According to GGA-PBE, NbRhP (Pnma, No. 62) has a magnetic moment of 0.00 μB/atom.
According to r²SCAN, LuMg2 (I4/mmm) has a computed band gap of 0.00 eV.
According to GGA-PBE, Cr₃MnSi₂B₄ (Pmm2, No. 25) has a largest atomic moment of 0.69 μB, a magnetisation of 0.08 T, a size of the spin polarisation at Fermi level of 32 % and a lead of parallel spins over the best other order of 0.0 meV per magnetic atom.
According to GGA-PBE, Ti₅Ga₃ (P6₃/mcm, No. 193) has a formation energy of -0.41 eV/atom.